Within PBEsol ΔSCF on r2SCAN+rVV10 geometries, an S atom (bonded to 2 O, and to 2 Ru of the surface) of intact adsorbed SO2 on Ru(0001)-(2×2) with 0.25 ML of O in hcp sites (adsorbed at an areal density of 0.99/nm²) is found to have a S 2p3/2 binding energy (referenced to the Fermi level, calibrated to one measured line) of 164.86 eV. An S atom (bonded to 3 O and C) of intact adsorbed MeSO3H on bare (0001)-oriented cobalt surface (adsorbed at an areal density of 1.19/nm²) was studied in RPBE ΔSCF on r2SCAN+rVV10 geometries (remark: its lab check passed, but had no case like this; at best metastable, as a reacted form is lower), where its S 2p3/2 binding energy (referenced to the Fermi level, calibrated to one measured line) equals 168.29 eV. Within PBEsol ΔSCF on r2SCAN+rVV10 geometries, an S atom (bonded to 3 F, and to O of the surface) of intact adsorbed SF4 on (-111)-oriented monoclinic HfO2 after surface hydroxylation (2.3 × 10¹⁴ terminal and 2.3 × 10¹⁴ bridging OH groups/cm²) (adsorbed at an areal density of 0.76/nm²) (remark: its lab check passed, but had no case like this; partly dissociated, with a bond stretched by over 18%; at best metastable, as a reacted form is lower; less sure, as electrons probably drifted into a level that the hole pulls down; functionals disagree widely) is found to have a S 2p3/2 core ionization energy (relative to the vacuum level of the surface with no adsorbate, calibrated using one experimental peak) of 174.80 eV. Within PBEsol ΔSCF on r2SCAN+rVV10 geometries, an S atom (bonded to 2 H, and to Ga of the surface) of intact adsorbed H2S on clean In0.5Ga0.5As(110) (adsorbed at an areal density of 0.69/nm²) (remark: its lab check passed, but had no case like this; the alloy is an ordered stand-in) is found to have a S 2p3/2 core ionization energy (relative to the vacuum level of the surface with no adsorbate, calibrated using one experimental peak) of 168.28 eV.